Calculated properties

Within PBE0-D3(BJ)//ωB97X-D3(BJ), the gas-phase dissociative ionization e⁻ + RuI2 → RuI + I⁺ + 2 e⁻ (remark: not checked against measurements; includes a large, rough spin-orbit shift) is found to have a thermochemical threshold at 0 K of 13.20 eV. the electron-attachment-induced cleavage of vapor-phase C2F into neutral C2 and the atomic fluorine anion (parent molecule: fluoroethynyl radical) was studied in PBE0-D3(BJ)//ωB97X-D3(BJ) (remark: not checked against measurements), where its thermochemical threshold at 0 K equals 1.78 eV. the gas-phase dissociative ionization e⁻ + InPhCl2 → InCl2⁺ + Ph + 2 e⁻ was studied in B2GP-PLYP-D3(BJ)//ωB97X-D3(BJ) (remark: not checked against measurements), where its thermochemical threshold at 0 K equals 11.31 eV. the gas-phase dissociative ionization e⁻ + As(O)H → AsH + O⁺ + 2 e⁻ was studied in r2SCAN-D4//ωB97X-D3(BJ) (remark: not checked against measurements), where its thermochemical threshold at 0 K equals 18.25 eV. Within CCSD(T)//ωB97X-D3(BJ), the gas-phase ion-pair formation e⁻ + BMe(OEt) → BMe⁺ + OEt⁻ + e⁻ (remark: not checked against measurements) is found to have a thermochemical threshold at 0 K of 11.80 eV. the gas-phase EI fragmentation pathway In(SiCl3)Cl2 + e⁻ → [InCl2]⁺ + SiCl3 + 2e⁻ was studied in PBE0-D3(BJ)//ωB97X-D3(BJ) (remark: not checked against measurements), where its thermochemical threshold at 0 K equals 10.57 eV. the electron-attachment-induced cleavage of vapor-phase YBr2 into neutral YBr and the atomic bromine anion was studied in ωB97M-V//ωB97X-D3(BJ) (remark: not checked against measurements), where its thermochemical threshold at 0 K equals 0.94 eV. Within ωB97M-V//ωB97X-D3(BJ), the electron-attachment-induced cleavage of vapor-phase SnH3I into neutral SnH2I and the atomic hydrogen anion (remark: not checked against measurements) is found to have a thermochemical threshold at 0 K of 2.32 eV. the electron-attachment-induced cleavage of vapor-phase IrClBr2 into neutral IrBr2 and the atomic chlorine anion was studied in B2GP-PLYP-D3(BJ)//ωB97X-D3(BJ) (remark: not checked against measurements), where its thermochemical threshold at 0 K equals -0.89 eV. Within ωB97M-V//ωB97X-D3(BJ), the gas-phase dissociative electron attachment e⁻ + NbCl5(PH3) → NbCl4(PH3) + Cl⁻ (remark: not checked against measurements) is found to have a thermochemical threshold at 0 K of -0.83 eV. the gas-phase EI fragmentation pathway TiF2(NH3) + e⁻ → [TiF2]⁺ + NH3 + 2e⁻ was studied in PBE0-D3(BJ)//ωB97X-D3(BJ) (remark: not checked against measurements), where its thermochemical threshold at 0 K equals 9.13 eV. the gas-phase dissociative electron attachment e⁻ + HfF2(NMe2) → HfF(NMe2)⁻ + F was studied in CCSD(T)//ωB97X-D3(BJ) (remark: not checked against measurements), where its thermochemical threshold at 0 K equals 6.32 eV. Within r2SCAN-D4//ωB97X-D3(BJ), the gas-phase dissociative ionization e⁻ + IrCp(CO)2 → IrCp(CO) + CO⁺ + 2 e⁻ (remark: not checked against measurements; a ground state's spin is unsure) is found to have a thermochemical threshold at 0 K of 16.96 eV. dissociative electron attachment to gas-phase Hf(NCO)4 forming NCO⁻ and Hf(NCO)3 was studied in PBE0-D3(BJ)//ωB97X-D3(BJ) (remark: not checked against measurements), where its thermochemical threshold at 0 K equals 2.08 eV. the gas-phase dissociative electron attachment e⁻ + ZnEt(OiPr) → ZnEt + OiPr⁻ was studied in r2SCAN-D4//ωB97X-D3(BJ) (remark: not checked against measurements), where its thermochemical threshold at 0 K equals 1.92 eV. the gas-phase dissociative electron attachment e⁻ + Si2Cl6 → SiCl3⁻ + SiCl3 was studied in r2SCAN-D4//ωB97X-D3(BJ) (remark: not checked against measurements), where its thermochemical threshold at 0 K equals 0.31 eV. Within PBE0-D3(BJ)//ωB97X-D3(BJ), the gas-phase dissociative ionization e⁻ + MoOCl2 → MoOCl + Cl⁺ + 2 e⁻ (remark: not checked against measurements) is found to have a thermochemical threshold at 0 K of 17.35 eV. electron-attachment-induced dissociation of gaseous MoS into Mo⁻ and a neutral sulfur atom was studied in B2GP-PLYP-D3(BJ)//ωB97X-D3(BJ) (remark: not checked against measurements), where its thermochemical threshold at 0 K equals 3.20 eV. the gas-phase dissociative ionization e⁻ + Si(iPr)F3 → SiF3⁺ + iPr + 2 e⁻ was studied in B2GP-PLYP-D3(BJ)//ωB97X-D3(BJ) (remark: not checked against measurements), where its thermochemical threshold at 0 K equals 13.04 eV. Within B2GP-PLYP-D3(BJ)//ωB97X-D3(BJ), the gas-phase dissociative electron attachment e⁻ + Co(CO)(NO)(CNMe) → Co(CO)(CNMe)⁻ + NO (CNMe: methyl isocyanide) (remark: not checked against measurements; a ground state's spin is unsure) is found to have a thermochemical threshold at 0 K of 1.26 eV. the polar dissociation of an isolated SiFBrI molecule to SiFI⁺ and Br⁻ by electron impact was studied in B2GP-PLYP-D3(BJ)//ωB97X-D3(BJ) (remark: not checked against measurements), where its thermochemical threshold at 0 K equals 8.27 eV. the gas-phase dissociative ionization e⁻ + IrCp(PMe3) → Ir(PMe3) + Cp⁺ + 2 e⁻ was studied in ωB97M-V//ωB97X-D3(BJ) (remark: not checked against measurements), where its thermochemical threshold at 0 K equals 11.53 eV. the gas-phase dissociative ionization e⁻ + La(SMe)3 → La(SMe)2 + SMe⁺ + 2 e⁻ was studied in PBE0-D3(BJ)//ωB97X-D3(BJ) (remark: not checked against measurements), where its thermochemical threshold at 0 K equals 12.91 eV. the gas-phase dissociative electron attachment e⁻ + SnMe3(OH) → SnMe3 + OH⁻ was studied in CCSD(T)//ωB97X-D3(BJ) (remark: not checked against measurements), where its thermochemical threshold at 0 K equals 2.38 eV. the gas-phase dissociative ionization e⁻ + ZrCl(OMe)2 → Zr(OMe)2⁺ + Cl + 2 e⁻ was studied in PBE0-D3(BJ)//ωB97X-D3(BJ) (remark: not checked against measurements), where its thermochemical threshold at 0 K equals 11.15 eV. Within CCSD(T)//ωB97X-D3(BJ), the gas-phase dissociative electron attachment e⁻ + AsH(tBu) → AsH⁻ + tBu (remark: not checked against measurements) is found to have a thermochemical threshold at 0 K of 1.19 eV. Within B2GP-PLYP-D3(BJ)//ωB97X-D3(BJ), the gas-phase ion-pair formation e⁻ + RhCp(C4H6) → Rh(C4H6)⁺ + Cp⁻ + e⁻ (ligand: butadiene) (remark: not checked against measurements) is found to have a thermochemical threshold at 0 K of 9.00 eV. the gas-phase dissociative ionization e⁻ + GaCpMe2 → GaMe2 + Cp⁺ + 2 e⁻ was studied in ωB97M-V//ωB97X-D3(BJ) (remark: not checked against measurements), where its thermochemical threshold at 0 K equals 11.23 eV. Within ωB97M-V//ωB97X-D3(BJ), the gas-phase electron-impact dissociative ionization GaClI2 + e⁻ → I⁺ + GaClI + 2e⁻ (remark: not checked against measurements) is found to have a thermochemical threshold at 0 K of 13.05 eV. Within r2SCAN-D4//ωB97X-D3(BJ), the gas-phase dissociative ionization e⁻ + SiMe3(dmae) → SiMe2(dmae) + CH3⁺ + 2 e⁻ (dmae: 2-dimethylaminoethoxo) (remark: not checked against measurements) is found to have a thermochemical threshold at 0 K of 13.75 eV. the gas-phase ion-pair formation e⁻ + ZnFCl → ZnCl⁺ + F⁻ + e⁻ was studied in PBE0-D3(BJ)//ωB97X-D3(BJ) (remark: not checked against measurements), where its thermochemical threshold at 0 K equals 10.74 eV. Within PBE0-D3(BJ)//ωB97X-D3(BJ), the gas-phase dissociative electron attachment e⁻ + SiCpMe → SiCp + CH3⁻ (remark: not checked against measurements) is found to have a thermochemical threshold at 0 K of 2.92 eV.